Q: What does HSE give for the In–Cu complex (In_Hf–Cu_i) in monoclinic hafnium(IV) oxide (space group P21/c) (most favourable atomic arrangement for each defect charge) (remark: the supercell may bias an open shell's anisotropy; not checked against measurements)?
A: The change in formation energy per unit tensile biaxial strain in the (001) plane for charge state +1 with the Fermi level at the valence band maximum is -154 meV/% and the strain derivative of the defect formation energy under uniaxial tension along [100], charge state +1, Fermi level at the VBM is -70 meV/%.

Q: What does HSE give for the C–Ge complex (C_O–Ge_Si) in alpha-quartz silicon(IV) oxide (space group P3221) (most favourable atomic arrangement for each defect charge) (remark: the supercell may bias an open shell's anisotropy; not checked against measurements)?
A: The change in formation energy per unit tensile biaxial strain in the (001) plane for charge state -1 with the Fermi level at the valence band maximum is -51 meV/%, the rate of change of the formation energy with uniaxial-stress tensile strain along [100], q = -1, Fermi energy at the valence band edge, lowest value over orientations is -42 meV/% and the max. dE_f/dε over orientations (uniaxial stress ∥ [100], tensile ε > 0, q = -1, EF = E_VBM) is -15 meV/%.

Task: estimate the r²SCAN result for the C–Ga complex (C_O–Ga_Al) in sapphire (aluminum(III) oxide) (most favourable atomic arrangement for each defect charge) (remark: the supercell may bias an open shell's anisotropy; not checked against measurements).
Answer: formation energy sensitivity to equibiaxial tensile strain in the (001) plane for the defect with charge 0, ∂E_form/∂ε -173 meV/%, strain derivative of the defect formation energy for uniaxial stress along [100] (tensile strain positive), charge state 0, minimum over defect orientations -79 meV/% and highest slope of formation energy vs. tensile strain among defect orientations, uniaxial stress along [100], charge 0 -41 meV/%